{"formula": "rutile SnO2", "sg": "P42/mnm", "case": "+3% uniaxial strain along [001], other dimensions held", "xc": "DFT-LDA", "CBM effective mass [m_e]": 0.14, "experimental value": "unstrained SnO2 (P42/mnm): electron mass 0.3 m_e (density-of-states)"}
{"formula": "Ge2HfN4", "sg": "Pm", "xc": "DFT (PBE)", "CBM effective mass [m_e]": 0.30}
{"formula": "Ag2SeBr6", "sg": "Fm-3m", "xc": "DFT (PBE)", "CBM effective mass [m_e]": 0.25}
{"formula": "W2Mo2S7Se", "sg": "P3m1", "case": "+2% biaxial strain in the (0001) plane", "xc": "GFN1-xTB (tight binding)", "remark": "doubtful: it relaxed to a cell whose proportions differ from the given one's by over 8%", "CBM effective mass [m_e]": 0.80}
{"formula": "Na2CO3", "sg": "C2/m", "case": "+3.6% biaxial strain in the (100) plane", "xc": "DFT (PBE)", "CBM effective mass [m_e]": 0.61}
{"formula": "orthorhombic Li3O4Ta", "sg": "Pmn2_1", "xc": "DFT (PBE)", "CBM effective mass [m_e]": 0.69}
{"formula": "rhombohedral LiO2P", "sg": "R-3m", "xc": "DFT (PBE)", "remark": "doubtful", "CBM effective mass [m_e]": 0.46}
{"formula": "tetragonal ClFRb2", "sg": "P4/mmm", "xc": "DFT-LDA", "CBM effective mass [m_e]": 0.44}